First-principles data

formula, system, theory, remark, shortest Ti-Si bond distance [Å], longest Ti–Si bond length [Å], Ti–F(ads) bond length [Å]
bare C54-TiSi2(001), "surface Ti atom (bonded to 8 Si, and to F of the adsorbate; level with the adsorbate-free surface's top heavy atom) beside intact adsorbed octafluorocyclobutane, coverage 0.64 per nm²", r2SCAN+rVV10, "the thin slab distorts; the surface is metastable, as it has a lower form; at best metastable, as a reacted form is lower", 2.53, 2.89, 2.40